DFT results

AgAlHfSe₄ (P4₁22, no. 91)
functional: HSE
theoretical lowest direct bandgap: 1.32 eV
theoretical band gap in the presence of spin-orbit coupling: 1.19 eV
density ρ: 6.25 g/cm^3
energy relative to competing phases: 80 meV atom⁻¹

MoTeO₆(101) (P2₁, no. 4)
functional: r2SCAN+U
surface energy per unit area: 0.9 J/m²

AgNiAlBr₆ (R3, no. 146)
functional: r²SCAN
formation enthalpy: -0.9 eV atom⁻¹

BaZrP₂ (Pmmn, no. 59)
functional: r²SCAN
incompressibility: 53 GPa

PbSeO4 (C2/c)
functional: r2SCAN+rVV10
formation enthalpy: -1.1 eV atom⁻¹
experiment: PbSeO4 (P21/c): formation enthalpy -148 kcal/mol, or -1.07 eV/atom (single crystal, 298 K)

CaIn₂As₂ (R3̄m, no. 166)
functional: r²SCAN
density ρ: 5.18 g/cm^3
energy relative to competing phases: -51 meV atom⁻¹
cohesive energy: 3.30 eV atom⁻¹

Cs₂MgH₄ (I4/mmm, no. 139)
functional: r2SCAN+rVV10
Wulff-averaged surface energy: 0.27 J/m²
area fraction of the dominant facet family in the Wulff shape: 51 %
degree of flatness of the equilibrium particle shape: 2.06
elongation of the Wulff polyhedron: 1
equilibrium morphology sphericity: 0.82
5 nm particle formation energy: -0.316 eV atom⁻¹

Sb₉Te (P3̄m1, no. 164)
functional: r2SCAN+D4
formation enthalpy: 0.0 eV atom⁻¹

Cu6Hg3As4S12 (R3), (01-12) surface
functional: r²SCAN
surface energy per unit area: 0.3 J/m²

Sc₄P₃ (R3̄m, no. 166)
functional: r²SCAN
theoretical band gap: 0.0 eV

ScTe₄ (P4/mcc, no. 124)
functional: r2SCAN+rVV10
total magnetic moment per atom: 0.0 Bohr magnetons per atom

BaSrSn (Pnma, no. 62)
functional: the study of doping limits (r2SCAN+rVV10, against HSE06's band edges)
lowest Fermi level attainable by p-type doping, referenced to the VBM: -0.52 eV
n-type doping limit (E_CBM − EF): -0.91 eV

iron(III) tantalate (P4̄2₁m, no. 113)
functional: HSE
theoretical lowest direct bandgap: 3.63 eV

CoGa₂Al (Cmcm, no. 63)
functional: r²SCAN
formation enthalpy: -0.2 eV atom⁻¹

NaNbTe₂(0001) (P6₃/mmc, no. 194)
functional: r2SCAN+rVV10
surface energy per unit area: 0.7 J/m²

YAu₃(111) (Cmcm, no. 63)
functional: r²SCAN
surface energy per unit area: 1.1 J/m²

Y₂Zn₆Th₂O₆S₇ (P4̄m2, no. 115), neutral O monovacancy (VO), O-rich conditions
functional: r²SCAN
defect formation energy: 7.0 eV

InMo₆Se₂S₆ (R3̄, no. 148)
functional: r²SCAN
shear modulus of elasticity: 12 GPa
modulus of elasticity: 34 GPa

sulvanite-type copper tantalum selenide (P4̄3m, no. 215), substitutional As on the Se site (AsSe)
functional: the study of a defect (r2SCAN, against HSE06's band edges)
defect formation energy for a midgap Fermi level, minimized over the allowed atomic chemical potentials: 0.63 eV

RbBa₃Hf₃O₈ClF₂ (P4/nmm, no. 129)
functional: r²SCAN
density ρ: 7.10 g/cm^3
energy relative to competing phases: 66 meV atom⁻¹
cohesive energy: 6.43 eV atom⁻¹

Cs₃SbO₄ (Pnma, no. 62)
functional: r²SCAN
theoretical band gap: 3.6 eV

CdZn₁₄Al (P6̄m2, no. 187)
functional: r2SCAN+rVV10
density ρ: 7.34 g/cm^3
energy relative to competing phases: 38 meV atom⁻¹
cohesive energy: 1.75 eV atom⁻¹
electronic density of states at the Fermi level N(EF): 0.15 per eV per atom

PtRuP₈F₂₄(201) (Cmm2, no. 35)
functional: r2SCAN+rVV10
surface energy per unit area: 0.1 J/m²

CsIn2Te4 (P-1)
functional: r2SCAN+rVV10
density ρ: 5.07 g/cm^3
cohesive energy: 2.92 eV atom⁻¹